Compound & Space group & Case & Functional & Density of states N(E) averaged over approximately EF ± 0.4 eV [states/eV per atom] \\
\hline
Ba3Mg2Al7 & R-3m & - & r²SCAN+SOC & 0.431 \\
Ti2In & P6_3/mmc & neutral O interstitial (O_i), 36-site supercell & DFT (LDA) & 1.220 \\
Ir5Sn7 & I4mm & substitutional Ga on the Sn site (Ga_Sn) (site 2 of 3), site fraction 1/21 & DFT-PBEsol & 0.405 \\
Pd7AgSe2 & I4/mmm & neutral Pd vacancy (V_Pd) (11-fold site), 30-site supercell & DFT (r2SCAN) & 0.629 \\